Calculated properties

ordered Mg0.25Zn0.5Cd0.25S0.75Se0.25 (space group No. 8) by r2SCAN+D4 (remark: doubtful: it includes the strain energy of another functional's geometry) → MgCd3S3Se–MgZn3S3Se mixing energy (Cm endmembers as reference) 11.56 meV per atom